r²SCAN predicts that a sheet of WSSe (two layers, parallel, Se over a hollow) (remark: doubtful) has an EA of 4.56 eV.
LDA predicts that a two-dimensional structure of tungsten disulfide (two layers, turned 180°, S over W) has an EA of 3.82 eV.
rev-vdW-DF2 gives a two-dimensional structure of bismuth telluride (two layers, turned 180°, Te over Te) an EA of 4.53 eV.
r²SCAN predicts that a two-dimensional structure of indium monosulfide (two layers, parallel, S over S) has an EA of 4.46 eV.
HSE06 gives a two-dimensional structure of platinum disulfide (two layers, turned 180°, S over a deeper S) (remark: doubtful) an EA of 4.48 eV.
HSE06 gives a two-dimensional structure of gallium selenide (two layers, turned 180°, Se over Se) an EA of 3.54 eV.
PBE gives a two-dimensional structure of tungsten ditelluride (two layers, parallel, Te over Te) an EA of 3.55 eV.
r²SCAN+D3(BJ) gives a two-dimensional structure of Ga2SeS (two layers, turned 180°, S over a hollow) (remark: doubtful) an EA of 3.63 eV.